Simulation summary

LAK on r²SCAN geometries run on gallium zinc oxide (amorphous, 2 Ga per 1 Zn), O atom (neighbours Ga at 1.87 Å (which has 4 O), Zn at 1.97 Å (2 O), Zn at 1.99 Å (4 O), Zn at 2.17 Å (4 O); 2.87 Å from the defect) at an O vacancy (charge +1; the missing O was bonded to 1 Ga and 2 Zn; nearest metals Zn at 1.5 Å, Ga at 2.0 Å, Zn at 2.8 Å, Ga at 3.0 Å and Zn at 3.1 Å) (remark: not checked against measurements; a learned potential made the glass; this form is never the stable one in HSE06) finished: ¹⁷O a_iso = -67.5 MHz, ¹⁷O hyperfine tensor eigenvalue closest to zero = -56.7 MHz, oxygen-17 principal hyperfine parameter A of intermediate magnitude = -56.8 MHz, ¹⁷O hyperfine coupling Azz (largest-magnitude principal value) = -88.8 MHz
PBEsol ΔSCF on r²SCAN+rVV10 geometries run on clean (110)-oriented NiAl surface, W atom (bonded to 6 C) of intact adsorbed W(CO)6, adsorption density 1.08 nm⁻² (remark: its lab check passed, but had no case like this; its calibration, in a metal, may not carry over; at best metastable, as a reacted form is lower; less sure for a transition metal in a compound) finished: W 4f7/2 core-level binding energy relative to EF (calibrated against one experimental peak) = 31.88 eV
DFT-r2SCAN run on regular In–O bond near the a-SiO2/a-InGaZnO4 interface (model 2), 0.4 Å into the amorphous SiO2 from interface 1, total charge 0, reaction: In-O + HF → In-F + H-O (remark: one path at one site in one model; the bonds that change differ from those named; not checked against measurements) finished: EIS relative to neutral site + HF(g) = -0.19 eV, energy of the transition state with respect to the neutral site plus free HF = 1.04 eV
PBEsol ΔSCF on r²SCAN geometries run on aluminum nitride (AlN), B-vacancy pair (BAl–VN), charge -1, atom: Al with 3 N at 1.92 to 2.06 Å and 1 B at 2.30 Å, 1.7 Å from the defect (remark: such values missed their lab check, which had only other elements) finished: Al 2p core-level shift relative to the perfect crystal = -0.82 eV
ωB97M-V/SMD//B3LYP-D4 run on neutral aqueous hydrolysis of Si(OH)3–N(CH3)2 (a cluster mimicking SiCN) at the Si–N bond, associative pathway in pure water, 3 extra explicit H2O (remark: this method missed its lab check; ωB97M-V's Si-N barriers are far below those from measured etch rates) finished: ΔG‡ at 25 °C (maximum rise in G from the reactants or any prior minimum) = 49.0 kJ mol⁻¹, log10 of the Eyring rate constant per bond (s⁻¹) in pure water at 25 °C = 4.2
DFT-PBEsol run on fluorite-type NiSi2, Hf-for-Ni substitution (HfNi) (remark: not checked against measurements) finished: defect relaxation volume = 20.2 Å³, biaxial strain coefficient of the formation energy, (001) plane, tensile strain positive = -115 meV/%, formation energy change per unit tensile strain under [100] uniaxial stress = -34 meV/%
LAK + Boltzmann transport with a constant relaxation time run on Ni2TiSn (space group Fm-3m), r2SCAN structure (remark: the same calculation in r2SCAN missed its lab check on Hall coefficients for a constant mean free path; the lattice has imaginary phonons at 295 K in one or more functionals) finished: low-field Hall coefficient R0 at T = 295 K = 2.04 ×10⁻¹⁰ m³/C
ωB97M-V//ωB97X-D3(BJ) run on gaseous AlCl2(OCH2CF3), name: dichloro(2,2,2-trifluoroethoxo)aluminium (remark: not checked against measurements) finished: vertical IP = 11.22 eV, adiabatic ionization energy (AIE) = 10.52 eV, adiabatic electron affinity = 1.05 eV, negative-ion vertical detachment energy = 2.74 eV